Computed values

crystal	case	method	remark	Marcus capture barrier (electron capture at charge 0) [eV]	Marcus capture barrier (hole capture at charge -1) [eV]
ZB InP	substitutional Au impurity at the In site, net spin 2 μB at charge 0 and 1 μB at charge -1	HISS	the spin is unsure; such barriers missed their lab check, and real ones can be far lower	1.46	0.25